DFT results

Compound	Symmetry	Case	Method	Remark	Result
Ni3Ag	No. 221	-	PBEsol	-	spin polarisation near the Fermi level -68.97 %; Hill shear modulus 79.21 GPa; VRH Young's modulus 208.5 GPa; elastic modulus C11 251.7 GPa; elastic modulus C12 157.6 GPa; elastic modulus C44 112.3 GPa
MnFe8Pt2Pd	Amm2	-	r2SCAN	not the ground state	spin polarisation near the Fermi level -64.63 %; highest spin moment of any atom 3.856 μ_B
Co5Mo3	P4/mmm	-	r2SCAN	not the ground state	spin polarisation near the Fermi level -18.76 %; Hill shear modulus 58.87 GPa; VRH Young's modulus 162.1 GPa; elastic modulus C11 264.3 GPa; elastic modulus C12 257.6 GPa; elastic modulus C13 178.3 GPa
Mn3WO8	No. 3	-	r2SCAN	not the ground state	spin polarisation near the Fermi level 99.98 %; highest spin moment of any atom 3.636 μ_B
SmCr2Si2	I4/mmm	-	PBEsol	doubtful: the run may have ended in a false, metastable or unconverged electronic or spin state	spin polarisation near the Fermi level 77.42 %
Ti4NbCo5	P4/mmm	at 16 GPa	WC	-	spin polarisation near the Fermi level 7.29 %
V2OF5	No. 5	-2.4% equibiaxial strain in (001)	r2SCAN	-	spin polarisation near the Fermi level 100 %; highest spin moment of any atom 1.532 μ_B; half-trace of the in-plane stress tensor (compression negative) -0.981 GPa
Co2Cu5Ni5	No. 12	+1.5% equibiaxial strain in (001)	HSE06	-	spin polarisation near the Fermi level -16.96 %; highest spin moment of any atom 2.223 μ_B
HfCo2Sn	No. 221	-	PBEsol	-	spin polarisation near the Fermi level -23.54 %; highest spin moment of any atom 0.675 μ_B; magnetocrystalline anisotropy per atom (positive favours an easy axis over an easy plane) 0.000 meV per atom; magnetocrystalline anisotropy energy density (positive for an easy axis) 0.000 MJ/m³; local orbital moment on the most magnetic species 0.051 μ_B; energy relative to the ordered Fm-3m structure 141.5 meV per atom
ScCr2Si2	No. 139	with the lattice vectors of SmCr2Si2	PBEsol	doubtful	spin polarisation near the Fermi level 42.43 %
Pt3Ni4Si	No. 123	under an applied pressure of 9 GPa	PBEsol	-	spin polarisation near the Fermi level -21.70 %; highest spin moment of any atom 0.512 μ_B
AgNi2VS4	No. 111	-1% equibiaxial strain in (001)	v2-sregTM	-	spin polarisation near the Fermi level -81.81 %; highest spin moment of any atom 0.625 μ_B